hexagonal TiWN₂ (titanium tungsten nitride) (P6̄m2) by DFT (PBEsol) => unit cell dimension a 2.843 angstrom, unit-cell parameter c 5.572 angstrom, calculated density 11.05 g cm⁻³, mean NN distance 2.140 angstrom